| formula | symmetry | system | functional | remark | result |
|---|---|---|---|---|---|
| 4H-silicon carbide | - | silicon–carbon divacancy, 4H polytype, charge 0, spin 1, on the hexagonal site of Si and the quasi-cubic site of C, about Cs symmetry, nucleus: Si with 4 C at 1.83 to 1.91 Å, 1.83 Å from the atom with the most spin, mean of 2 alike, the 3rd highest in isotropic coupling's size of 3 such | DD-PBE0 on HSE06 geometries | the ground state is unsure | integrated spin magnetization in the atom's Voronoi volume 0.012 electrons |
| zinc-blende SiGe | No. 216 | pair made of a H interstitial defect and a missing Si atom, an ordered alloy, charge -1, spin 1, about C3v symmetry, nucleus: Si with 4 Ge at 2.40 to 2.43 Å, 2.43 Å from the atom with the most spin, mean of 6 alike | r2SCAN on HSE06 geometries | - | integrated spin magnetization in the atom's Voronoi volume 0.056 electrons |
| alpha-quartz SiO2 | P3221 | Pt on Si's site, charge 0, spin 1, about C2 symmetry, nucleus: Pt with 4 O at 1.87 to 1.89 Å, part of the defect and with the most spin | r2SCAN on HSE06 geometries | - | integrated spin magnetization in the atom's Voronoi volume 0.988 electrons |
| diamond cubic Si | Fd-3m | Au on Si's site next to C on Si's site, charge -1, spin 1, about C3v symmetry, nucleus: Si with 4 Si at 2.35 to 2.37 Å, 3.82 Å from the atom with the most spin, mean of 6 alike | r2SCAN on HSE06 geometries | - | integrated spin magnetization in the atom's Voronoi volume 0.040 electrons |
| HfSiO4 | I41/amd | B on Si's site, charge +1, spin 1, about C2v symmetry, nucleus: Hf with 8 O at 2.07 to 2.46 Å, 2.46 Å from the atom with the most spin | PBEsol on HSE06 geometries | a lower, rearranged state exists; another electronic state than HSE06's | integrated spin magnetization in the atom's Voronoi volume -0.002 electrons |
| hexagonal La2O3 | P-3m1 | interstitial O, charge +1, spin 1/2, about Ci symmetry, nucleus: La with 7 O at 2.29 to 2.73 Å, 2.58 Å from the atom with the most spin, mean of 2 alike | DD-PBE0 on HSE06 geometries | this charge is never the stable one | integrated spin magnetization in the atom's Voronoi volume -0.001 electrons |
| monoclinic hafnium oxide | - | Sc-for-Hf substitution, charge 0, spin 1/2, about C1 symmetry, nucleus: Sc with 7 O at 2.05 to 2.33 Å, part of the defect, 2.19 Å from the atom with the most spin | r2SCAN on HSE06 geometries | a lower, rearranged state exists | integrated spin magnetization in the atom's Voronoi volume -0.011 electrons |
| cubic indium phosphide | No. 216 | missing In atom, charge -1, spin 1, about C2v symmetry, nucleus: In with 4 P at 2.55 to 2.57 Å, 2.56 Å from the atom with the most spin, mean of 6 alike | PBEsol on HSE06 geometries | a lower, rearranged state exists; the ground state is unsure | integrated spin magnetization in the atom's Voronoi volume 0.008 electrons |
| C | Fd-3m | interstitial H, charge 0, spin 1/2, about D3d symmetry, nucleus: C with 1 H at 1.13 Å and 3 C at 1.48 to 1.49 Å, with the most spin, mean of 2 alike | r2SCAN on HSE06 geometries | - | integrated spin magnetization in the atom's Voronoi volume 0.338 electrons |
| wurtzite GaN | P63mc | Mn on Ga's site, charge +2, spin 1, about C3v symmetry, nucleus: Mn with 4 N at 1.81 Å, part of the defect and with the most spin | PBEsol on HSE06 geometries | - | integrated spin magnetization in the atom's Voronoi volume 1.781 electrons |
| beta-silicon nitride | - | pair made of a missing N atom and a C-for-Si substitution, charge 0, spin 1/2, on the N site with 3 Si at a mean 1.73 Å, about Cs symmetry, nucleus: Si with 4 N at 1.72 to 1.78 Å, 2.83 Å from the atom with the most spin, mean of 2 alike | DD-PBE0 on HSE06 geometries | - | integrated spin magnetization in the atom's Voronoi volume 0.012 electrons |
| IGZO (InGaZnO4) | No. 10 | Au-for-Ga substitution, Ga and Zn ordered in rows, charge +1, spin 1/2, about Cs symmetry, nucleus: Au with 5 O at 1.98 to 2.24 Å, part of the defect, 2.24 Å from the atom with the most spin | HSE | - | integrated spin magnetization in the atom's Voronoi volume 0.240 electrons; PAW-sphere p spin population of the atom 0.011 electrons; Nd↑ − Nd↓ in the atom's PAW sphere 0.208 electrons |
| zinc-blende gallium arsenide | No. 216 | missing Ga atom, charge -2, spin 1/2, about C3v symmetry, nucleus: Ga with 4 As at 2.45 to 2.46 Å, 4.73 Å from the atom with the most spin, mean of 3 alike | HSE | sensitive to the k-mesh | integrated spin magnetization in the atom's Voronoi volume -0.001 electrons; site-projected net spin of s character (PAW sphere) -0.001 electrons; PAW-sphere p spin population of the atom -0.002 electrons; Nd↑ − Nd↓ in the atom's PAW sphere 0.001 electrons |
| HZO (HfZrO4) | No. 7 | F-for-O substitution, polar orthorhombic phase, Hf and Zr in alternate (001) planes, charge 0, spin 1/2, on the O site with 1 Hf and 2 Zr at a mean 2.11 Å, about C1 symmetry, nucleus: Hf with 7 O at 2.04 to 2.27 Å, 3.49 Å from the atom with the most spin | HSE | - | integrated spin magnetization in the atom's Voronoi volume 0.006 electrons; Nd↑ − Nd↓ in the atom's PAW sphere 0.006 electrons |
| bixbyite indium oxide | No. 206 | pair made of a missing In atom and a Ga-for-In substitution, charge 0, spin 1/2, on the In site with 6 O at a mean 2.19 Å and the In site with 6 O at a mean 2.19 Å, about C1 symmetry, nucleus: O with 1 O at 1.31 Å and 2 In at 2.45 to 2.49 Å, with the most spin | r2SCAN on HSE06 geometries | - | integrated spin magnetization in the atom's Voronoi volume 0.482 electrons |